Computed values

Cs2Hf2O5 (space group C2/m, #12); G0W0 with spin-orbit coupling; calculated energy band gap: 6.2 eV
SrZrTeO6 (space group P312); DFT-HSE06; calculated energy band gap: 4.6 eV
AsIn2P (space group P-4m2, #115); HSE06 with spin-orbit coupling; calculated energy band gap: 0.8 eV
Ag7Al8AuO16 (space group P-6m2, #187); DD-r2SCANH with spin-orbit coupling; calculated energy band gap: 2.9 eV